Crystal  Symmetry  Case  Theory  Substitutional energy [eV]
double perovskite Ba2InTaO6  -  Sr-for-Ba substitution (SrBa), 1 in 8  SevenNet-l3i5+D3(BJ) (machine-learned potential)  0.17
K7NbAs4  Pmn21, orthorhombic  Ca-for-K substitution (CaK) (3-fold site), 1 in 14  r2SCAN  -0.14